[r2SCAN meta-GGA] SnSi2O6 (space group C2/c, #15): modulus of elasticity in shear = 66.0 GPa, Young modulus = 165 GPa, Poisson ratio = 0.25, mass density = 4.12 g/cm^3, bulk modulus under hydrostatic loading = 108 GPa, AU = 0.28
[r2SCAN meta-GGA] YVB4 (space group Pbam, #55): Fermi-level DOS projected onto Y 4d orbitals (per eV per Y atom) = 0.19, Fermi-level DOS projected onto V 3d orbitals (per eV per V atom) = 0.61, Fermi-level DOS projected onto B 2p orbitals (per eV per B atom) = 0.052
[HSE06 + SOC] Ag2CuSbS4 (space group I-42m, #121): CBM effective mass = 0.17 m₀
[r2SCAN meta-GGA] Au8GaGe2 (space group P2/m, #10): absolute value of eQV_zz/h at the germanium nucleus = 13.1 MHz, highest Ge NQR frequency = 2.09 MHz
[r2SCAN meta-GGA] Ba4ZnSi3 (space group Pmm2, #25): real part of the dielectric constant at a wavelength of 633 nm = 5.6, imaginary part of the relative permittivity at 633 nm = 12
[r2SCAN shifted to the HSE06 gap + SOC] Cs4TlI5 (space group I4): static index of refraction (electronic only) = 1.81, high-frequency relative permittivity = 3.29, n at 589 nm = 1.88, static electronic birefringence = 0.004, double refraction for 589 nm light = 0.000, constringence = 17
[r2SCAN meta-GGA] ScAgAuGa (space group F-43m): bulk modulus B0 = 113 GPa
[r2SCAN meta-GGA] ScRhPt6 (space group P4/mmm): zz component of the Sc electric-field-gradient tensor in its principal axis system = -0.65 ×10²¹ V/m², EFG asymmetry (Sc) = 0.00, absolute value of eQV_zz/h at the scandium nucleus = 3.44 MHz, highest Sc NQR frequency = 0.737 MHz, zz component of the Rh electric-field-gradient tensor in its principal axis system = 2.23 ×10²¹ V/m², EFG asymmetry (Rh) = 0.00
[r2SCAN+rVV10] GaSn4Se6 (space group Cc, #9): Fermi-level DOS projected onto Ga 4s orbitals (per eV per Ga atom) = 0.009, Fermi-level DOS projected onto Ga 4p orbitals (per eV per Ga atom) = 0.030, Fermi-level DOS projected onto Sn 5s orbitals (per eV per Sn atom) = 0.095, Fermi-level DOS projected onto Sn 5p orbitals (per eV per Sn atom) = 0.052, Fermi-level DOS projected onto Se 4p orbitals (per eV per Se atom) = 0.13
[r2SCAN meta-GGA] Sc4ZrIn2 (space group P-1, #2): Fermi-level DOS projected onto Sc 3d orbitals (per eV per Sc atom) = 0.72, Fermi-level DOS projected onto Zr 4d orbitals (per eV per Zr atom) = 0.85, Fermi-level DOS projected onto In 5s orbitals (per eV per In atom) = 0.015, Fermi-level DOS projected onto In 5p orbitals (per eV per In atom) = 0.24
[r2SCAN meta-GGA] Sr2OsO5(OH) (space group P1): maximum spin moment within an atomic sphere = 0.36 μB
[r2SCAN meta-GGA] Al(TeO3)F (space group P21/c): mh* (∥ b) = 1.1 m₀, effective hole mass 25° away from the [10−1] direction = 1.9 m₀, effective hole mass 22° away from the [101] direction = 4.9 m₀
[r2SCAN meta-GGA] Rb2BaLaF8 (space group I-4m2, #119): calculated band gap of the insulating spin channel = 7.72 eV
[r2SCAN meta-GGA] CuZn4Al (space group Fmmm, #69): bulk modulus B0 = 91 GPa
[r2SCAN meta-GGA] Ca7Mg3 (space group C2/m, #12): real part of the dielectric constant at a wavelength of 633 nm = -9.1, imaginary part of the relative permittivity at 633 nm = 5.2
[r2SCAN+rVV10] Ag2HgTeBr2 (space group Cmc2_1, #36): ΔEf = -0.34 eV per atom